Simulation summary

MgCdZnO3 (magnesium cadmium zinc oxide) (space group P63mc), neutral Zn vacancy defect, 48-site supercell by Hartree-Fock => total spin moment m_s of the cell 2 Bohr magnetons, maximum local spin moment 0.736 Bohr magnetons
BaFe2P2O8 (space group R-3), Sn substituting for P, 12.5% Sn by vdW-DF-cx => total spin moment m_s of the cell 33 Bohr magnetons, maximum local spin moment 3.659 Bohr magnetons
wolframite-type ScNbO4 (space group P2/c), Ba substituting for Nb, 1 in 4 by DFT-PBEsol (remark: doubtful) => total spin moment m_s of the cell 3 Bohr magnetons
Ba2FeNbO6 (barium iron niobium oxide) (space group Fm-3m), N substituting for O, 1 in every 24 substituted by r2SCAN+rVV10 (remark: not the ground state) => total spin moment m_s of the cell 19 Bohr magnetons, maximum local spin moment 4.054 Bohr magnetons
monoclinic WO3 (space group P21/c), Ir substituting for W (site 2 of 2), 1 in every 8 substituted by rMS-RPBEl (remark: doubtful) => total spin moment m_s of the cell 3.001 Bohr magnetons, maximum local spin moment 1.173 Bohr magnetons
rutile SnO2 (space group P42/mnm), Zn substituting for Sn, 1 in every 8 substituted by DFT-r2SCAN => total spin moment m_s of the cell 1.969 Bohr magnetons, maximum local spin moment 0.241 Bohr magnetons
Li2CrO4 (lithium chromium oxide) (space group R-3), F substituting for O (site 3 of 4), 1 in every 24 substituted by MS0 => total spin moment m_s of the cell 0.999 Bohr magnetons, maximum local spin moment 0.888 Bohr magnetons
alpha-SnS, Ir substituting for Sn, 1 in every 16 substituted by BLYP => total spin moment m_s of the cell 1 Bohr magnetons, maximum local spin moment 0.499 Bohr magnetons
TaLaNaKO5 (space group P4/nmm), Ti substituting for Ta, 1 in every 4 substituted by vdW-DF => total spin moment m_s of the cell 1 Bohr magnetons, maximum local spin moment 0.228 Bohr magnetons
betaII-FeLi2SiO4, Cr substituting for Fe, 1 in every 4 substituted by optB88-vdW => total spin moment m_s of the cell 16 Bohr magnetons, maximum local spin moment 3.543 Bohr magnetons
SrRu2O6 (strontium ruthenium oxide) (space group P-31m), Cl substituting for O, 1 in every 18 substituted by DFT-r2SCAN => total spin moment m_s of the cell 5 Bohr magnetons
La2W2O9 (lanthanum tungsten oxide) (space group P-1), Bi substituting for W (5-fold site), 1 in every 4 substituted by TASK => total spin moment m_s of the cell 1 Bohr magnetons, maximum local spin moment 0.540 Bohr magnetons
ordered VCl1.5Br1.5 (space group P-62m), Mn substituting for vanadium, 1 in every 6 substituted by HSE06+D3(BJ) => total spin moment m_s of the cell 14 Bohr magnetons, maximum local spin moment 4.403 Bohr magnetons
Y2ZnGeN4 (space group Pm), C substituting for N (next to 2 Ge), 1 in 16 by DFT (LDA) => total spin moment m_s of the cell 1 Bohr magnetons, maximum local spin moment 0.761 Bohr magnetons
CsMnCl3 (space group R3m), In substituting for Mn (site 2 of 3), 1 in 6 by DFT-r2SCAN => total spin moment m_s of the cell 5.999 Bohr magnetons, maximum local spin moment 4.509 Bohr magnetons
Bi2Ti4O11 (bismuth titanium oxide) (space group P-1), P substituting for O (site 5 of 6), 1 in every 22 substituted by DFT-PBEsol => total spin moment m_s of the cell 1 Bohr magnetons, maximum local spin moment 0.148 Bohr magnetons
ordered Mg0.5Cd0.25Zn0.25S (space group I-42m), Bi substituting for Cd, 1 in every 4 substituted by r2SCAN+D3(BJ)-ATM (remark: doubtful: the moment doesn't fit the electron count, so bands are partly filled on this k-mesh) => total spin moment m_s of the cell 0.704 Bohr magnetons, maximum local spin moment 0.218 Bohr magnetons
MgV2O4 (magnesium vanadium oxide) (space group I41/amd), Mn substituting for vanadium, 1 in every 8 substituted by HSE12s (remark: not the ground state) => total spin moment m_s of the cell 18 Bohr magnetons, maximum local spin moment 3.694 Bohr magnetons
Al2CaSiO6 (space group Cc), Ni substituting for Al (6-fold site), 1 in every 8 substituted by r2SCAN+rVV10 => total spin moment m_s of the cell 3 Bohr magnetons, maximum local spin moment 2.021 Bohr magnetons
ordered Sc0.125In0.375Al0.5N (space group P3m1), Cd substituting for Al (site 2 of 4), dopant: Cd, 25% by DFT-r2SCAN (remark: doubtful: the moment doesn't fit the electron count, so bands are partly filled on this k-mesh) => total spin moment m_s of the cell 0.900 Bohr magnetons, maximum local spin moment 0.611 Bohr magnetons
La3MnGaS7 (space group P63), neutral O interstitial, 24-atom cell by LDA+U (remark: not the ground state) => total spin moment m_s of the cell 10 Bohr magnetons, maximum local spin moment 4.426 Bohr magnetons
Ag2CdSiS3Te (space group Cm), Br substituting for Te, 1 in 4 by DFT-r2SCAN (remark: doubtful) => total spin moment m_s of the cell 0.167 Bohr magnetons, maximum local spin moment 0.034 Bohr magnetons
ordered W0.25Mo0.75S0.5Te1.5 (space group Imm2), neutral Te vacancy defect (next to 3 Mo), 24-site supercell by TM => total spin moment m_s of the cell 2 Bohr magnetons, maximum local spin moment 0.627 Bohr magnetons
KCuSe (potassium copper selenide) (space group P63/mmc), P substituting for Se, 1 in every 8 substituted by DFT-PBEsol (remark: doubtful) => total spin moment m_s of the cell 0.224 Bohr magnetons, maximum local spin moment 0.028 Bohr magnetons